ScGaCO (R-3m) by r2SCAN -> orientationally averaged effective hole mass (harmonic average) 0.300 m₀
Li2MgZnH6 (R3), at 12 GPa by r2SCANh -> calculated band gap E$_{g}$ 4.24 eV
monoclinic ZnSr$_{2}$Ge$_{3}$ (Cm) by vdW-DF-cx (remark: doubtful: it includes the strain energy of another functional's geometry) -> formation energy per atom -0.52 eV/atom
trigonal LaCaNaBr$_{6}$ (P3), -0.75% (11$\bar{2}$0) biaxial strain by r2SCAN -> length of lattice vector c 4.539 Å, mass density 4.473 g/cc, mean nearest-neighbor separation 3.049 Å, shortest Ca–X distance (X in the first shell) 3.095 Å, longest Ca bond length in the first coordination shell 3.225 Å, ε$_{⊥}$ (normal to the (11$\bar{2}$0) plane) 0.826 %
tetragonal YSbOS$_{2}$ (P4/nmm) by rVV10 -> minimum optical phonon frequency ω$_{min}$ at the Γ point (imaginary modes negative) -135.4 cm-1
triclinic RbCsHOCl (P1), -0.75% (001) biaxial strain by evGW0@r2SCAN -> calculated band gap E$_{g}$ 6.02 eV
tetragonal Br4 Cl2 K2 Ti1 (I4/mmm) by PET-OMat-S (machine-learned potential) -> minimum optical phonon frequency ω$_{min}$ at the Γ point (imaginary modes negative) -32.05 cm-1
HfTiNS (R3m) by HSE06 -> density of states within about 0.2 eV of the Fermi energy 0.482 states/eV per atom, Fermi-surface average of v$_{F}$ 5.177 10⁵ m/s
Al3Te2Se (C2/m) by HISS -> calculated band gap E$_{g}$ 0.00 eV
Th4Si3GeSe4 (C2/m) by r2SCAN -> atomic volume 23.8 Å3/atom
monoclinic RbCsH$_{2}$Se$_{2}$ (Pm) by HSE06 (remark: doubtful: it includes the strain energy of another functional's geometry) -> formation energy per atom -0.78 eV/atom
rhombohedral YKSSe (R3m) by revPBE0 -> calculated band gap E$_{g}$ 3.75 eV
tetragonal ZnLa$_{2}$Ca (P4/mmm), +1.6% (100) biaxial strain by r2SCAN -> minimum optical phonon frequency ω$_{min}$ at the Γ point (imaginary modes negative) 64.94 cm-1
rhombohedral Hg$_{4}$PbSe$_{2}$Te$_{3}$ (R3m) by PBE0 -> calculated band gap E$_{g}$ 0.52 eV
Fr2Mn2BrCl5 (Amm2) by PBEsol (remark: not the ground state) -> Voigt–Reuss–Hill shear modulus 6.66 GPa, modulus of elasticity (Hill average) 17.51 GPa, highest phonon frequency at q = 0 for the cell used in the calculation 269.6 cm-1, maximum local spin moment 4.418 μB, FrMnCl$_{3}$–FrMnBr$_{3}$ mixing energy (P63/mmc endmembers as reference) 2.020 meV/atom, Voigt-Reuss-Hill Poisson ratio ν$_{VRH}$ 0.314
orthorhombic ZrIBr$_{2}$ (Ama2) by vdW-DF-cx -> density of states within about 0.4 eV of the Fermi energy 0.593 states/eV per atom